Computed values

r2SCAN+rVV10 predicts that P63/mmc Zn(0001) on I-42d AgAlTe2(101) has a smallest cross-interface atomic separation of 2.58 Å and an interface dipole of -0.31 eV.
r2SCAN+rVV10 gives monolayer MoSi₂N₄ stacked on monolayer In2Se3-oct an Eb of 16.36 meV/Å², an interlayer distance of 3.422 Å and an interface dipole of -0.295 eV.
r2SCAN+rVV10 with HSE06 band edges gives β-Mg₂V₂O₇ (001) grown on cubic PbSe (110) a valence band discontinuity ΔEv (positive if higher in Mg₂V₂O₇) of -3.62 eV.
r2SCAN+rVV10 gives spinel MgSc₂S₄ (100) with a tetragonal SnO (001) overlayer an ideal work of separation of 0.19 J/m², a smallest cross-interface atomic separation of 2.95 Å and an interface dipole of -1.06 eV.
r2SCAN+rVV10 gives hexagonal PbI₂ (0001) [4H polytype] with a rhombohedral Bi₂Te₃ (0001) overlayer an ideal work of separation of 0.22 J/m², a smallest cross-interface atomic separation of 4.16 Å and an interface dipole of 0.08 eV.
r²SCAN predicts that TiTe on 6H-SiC(0001) has an interface energy per unit area of 1.52 J/m².
r2SCAN+rVV10 predicts that Pm-3m Pd3Sn(110) on I-42d CuBSe2(101) (remark: this method failed a lab check: work of separation) has an ideal work of separation of 1.80 J/m².
r2SCAN+rVV10 with HSE06 band edges predicts that tetragonal MoSi₂ (001) deposited on HfO₂ (010) [Pbca] (remark: this method failed a lab check: a barrier's change between two metals on one substrate) has an n-type Schottky barrier of 0.86 eV and a p-type Schottky barrier of 5.15 eV.
HSE06 gives S substituting for Si at the type-B NiSi₂(111)/Si(111) interface (1.95×10¹⁴/cm²) (remark: a lone dopant may differ; an idealized interface; the same calculation in r2SCAN failed its lab check) a Schottky barrier height for electrons, φBn of 0.42 eV and a hole Schottky barrier height of 0.73 eV.
r2SCAN with HSE06 band edges predicts that a ScPd₂Ga contact on InP (001) (remark: this method failed its lab check) has an n-type Schottky barrier of 0.27 eV and a p-type Schottky barrier of 1.07 eV.
r²SCAN gives C_Si at the 7-fold CoSi₂/Si(001) interface (1.69×10¹⁴/cm²) (remark: another sort of site lies lower; an idealized interface; this method failed its lab check) a ΔSBH for electrons (doped − undoped) of 0.04 eV.
a dielectric-dependent hybrid + spin-orbit coupling gives the LaSc₀.₅In₀.₅O₃/BaSnO₃ heterojunction grown on Ba₀.₅Pb₀.₅ZrO₃(001) (remark: this method failed a lab check: barrier for electrons) a conduction band discontinuity ΔEc (positive if higher in BaSnO₃) of -3.797 eV.
r2SCAN+rVV10 predicts that CuZn(110) on Al2O3(11−20) (corundum structure) has an interfacial distance of 2.01 Å.
r2SCAN with HSE06 band edges gives a PtSn₂ contact on diamond (111) (remark: this method failed its lab check) an n-type Schottky barrier of 3.98 eV and a p-type Schottky barrier of 1.32 eV.
r2SCAN with HSE06 band edges predicts that a NbNi₃ contact on AlGaAs₂ (110) (remark: this method failed its lab check) has an n-type Schottky barrier of 0.90 eV and a p-type Schottky barrier of 0.84 eV.
r2SCAN+rVV10 gives Au(111) on Li3PO4(110) (lithiophosphate structure) an interfacial distance of 2.50 Å.
r2SCAN+rVV10 gives P63/mmc CuS(0001) on I4/mcm Mo5Si3(110) an ideal work of separation of 2.82 J/m², a smallest cross-interface atomic separation of 2.27 Å and a contact potential difference V_CPD of -0.71 eV.
r2SCAN+rVV10 with HSE06 band edges gives Pm-3m Ba3SnO(110) on P42/m PdS(110) (remark: this method failed a lab check: a barrier's change between two metals on one substrate) an n-type Schottky barrier of -0.13 eV and a p-type Schottky barrier of 1.01 eV.
r²SCAN predicts that a NiSi contact on AlP (110) has an interface energy per unit area of 1.41 J/m².
r2SCAN+rVV10 with HSE06 band edges predicts that rock-salt PaN (110) deposited on rhombohedral GeTe (112̄0) (remark: this method failed a lab check: a barrier's change between two metals on one substrate) has an n-type Schottky barrier of 0.85 eV.
r2SCAN with HSE06 band edges predicts that ZrRu on AlN(000-1) (remark: this method failed its lab check) has an n-type Schottky barrier of 2.25 eV and a p-type Schottky barrier of 3.36 eV.
r2SCAN+rVV10 predicts that monolayer SnSe₂ stacked on monolayer ZrSe₃ has an Eb of 14.25 meV/Å², an interlayer distance of 3.527 Å and an interface dipole of 0.069 eV.
r2SCAN+rVV10 predicts that hexagonal Si₃N₄ (101̄0) with a cubic ZrRu (110) overlayer has a smallest cross-interface atomic separation of 2.12 Å and an interface dipole of -0.89 eV.
r2SCAN+rVV10 gives tetragonal PaAs₂ (001) with a cubic LuPd (110) overlayer an ideal work of separation of 1.90 J/m², a smallest cross-interface atomic separation of 2.55 Å and a contact potential difference V_CPD of -1.07 eV.
r2SCAN+rVV10 with HSE06 band edges predicts that hexagonal Cr₂AlC (0001) deposited on tetragonal BiOF (001) (remark: this method failed a lab check: a barrier's change between two metals on one substrate) has a p-type Schottky barrier of 3.85 eV.
r²SCAN gives CoSi₂(001)/Si(001) interface with a half-monolayer of Co and interstitial H (0.84×10¹⁴/cm²) (remark: an idealized interface; this method failed its lab check) a ΔSBH for electrons (doped − undoped) of -0.03 eV.
r2SCAN+rVV10 gives β-YSF (0001) with a rhombohedral SrSn₂As₂ (0001) overlayer (remark: this method failed a lab check: work of separation) an ideal work of separation of 0.39 J/m².
r2SCAN+rVV10 predicts that tetragonal NiF₂ (101) with a grossite CaAl₄O₇ (100) overlayer has an ideal work of separation of 1.18 J/m², a smallest cross-interface atomic separation of 1.86 Å and an interface dipole of -0.99 eV.
HSE06 + spin-orbit coupling predicts that the In₀.₅Al₀.₅As/Al₀.₉₃₇₅Ga₀.₀₆₂₅As₀.₆₂₅Sb₀.₃₇₅ heterojunction grown on InP(110) has a conduction band discontinuity ΔEc (positive if higher in Al₀.₉₃₇₅Ga₀.₀₆₂₅As₀.₆₂₅Sb₀.₃₇₅) of 0.392 eV, a valence band discontinuity ΔEv (positive if higher in In₀.₅Al₀.₅As) of -0.236 eV, a computed band gap Eg of In₀.₅Al₀.₅As of 1.420 eV and a computed band gap Eg of Al₀.₉₃₇₅Ga₀.₀₆₂₅As₀.₆₂₅Sb₀.₃₇₅ of 1.575 eV.
r²SCAN gives crystalline MoW on amorphous HfO2 (remark: a learned potential made the glass) a vacuum work function of the separated metal slab of 4.610 eV and an unrelaxed work of adhesion of 2.521 J/m².
a dielectric-dependent hybrid + spin-orbit coupling predicts that Sr0.5Pb0.5HfO3/BaZr0.25Hf0.75O3 on BaZr0.25Hf0.75O3(001) has a valence band discontinuity ΔEv (positive if higher in Sr₀.₅Pb₀.₅HfO₃) of 0.895 eV, a computed band gap Eg of Sr₀.₅Pb₀.₅HfO₃ of 4.457 eV and a computed band gap Eg of BaZr₀.₂₅Hf₀.₇₅O₃ of 5.509 eV.
r2SCAN+rVV10 with HSE06 band edges gives P-6m2 LiPd(10-11) on P4/ncc Sr3SiO5(110) (remark: this method failed a lab check: a barrier's change between two metals on one substrate) an n-type Schottky barrier of 2.25 eV and a p-type Schottky barrier of 3.36 eV.